First-principles data

## monoclinic Cd₄MgSeTe₄ (space group No. 8), Te-site S (site 3 of 4), 1 in 12
DFT (PBEsol) results
substitution energy: -0.85 eV